Computed values

Formula	Symmetry	Method	Net magnetic moment [μB/atom]
Fe7N2Ni	P4/mmm	HSE06 hybrid DFT	2.07